{"formula": "Ta8CaPd7", "sg": "Cm", "case": "intermediate defect pair", "xc": "r2SCAN meta-GGA", "d_min(Ca–Ca) [Å]": 3.306}
{"formula": "LiLa2TaO6", "sg": "R-3", "case": "(11-20) face, film thickness 8.5 Å", "xc": "DFT (PBEsol)", "remark": "doubtful: the cells may differ in a second way, such as a distortion that only some of them made, so their differences needn't come from the stated change", "E_vac − E_CBM [eV]": 2.61}